## Ca3STe2 (10-10) surface in P6_3/mmc, 3.7 Å slab
DFT (LDA) results
electron affinity: 3.31 eV